{"formula": "Si", "sg": "Fd3̄m, #227", "case": "Hf substituting for Si at the 30° Shockley partial, Burgers vector 1/6⟨112⟩, line along ⟨110⟩, glide plane (111), core structure: glide set, with its core atoms paired along the line, one defect per 15.4 Å of line", "xc": "HSE06 on r²SCAN geometries", "remark": "the same calculation in r2SCAN missed its lab check", "binding energy to the dislocation (positive if they attract, Fermi level 0.16 eV above the valence band) [eV]": 1.09, "binding energy to the dislocation (positive if they attract, Fermi level 1.11 eV above the valence band) [eV]": 1.09}
{"formula": "GaAs (gallium arsenide)", "sg": "F4̄3m, #216", "case": "Si_Ga at the Ga core of the Frank partial bounding an intrinsic stacking fault, b = 1/3⟨111⟩, line direction ⟨110⟩, stacking fault on (111), lowest-energy core structure found, one defect per 16.0 Å of dislocation line", "xc": "r2SCAN", "remark": "this method missed its lab check in Si; includes the potential of a charged line, which depends on the cell", "binding energy to the dislocation (positive if they attract, Fermi level 0.09 eV above the valence band) [eV]": 0.54, "binding energy to the dislocation (positive if they attract, Fermi level 0.85 eV above the valence band) [eV]": 0.93}
{"formula": "SiC", "sg": "P6₃mc, #186", "case": "Ta_Si at the Si core of the Frank partial bounding an intrinsic stacking fault, 4H polytype, b = 1/4[0001], line direction ⟨11-20⟩, fault plane (0001), lowest-energy core found, one defect every 12.3 Å along the line", "xc": "HSE06 on r²SCAN geometries", "remark": "the same calculation in r2SCAN missed its lab check in Si", "binding energy to the dislocation (positive if they attract, Fermi level 0.59 eV above the valence band) [eV]": 1.25, "binding energy to the dislocation (positive if they attract, Fermi level 2.27 eV above the valence band) [eV]": 1.80}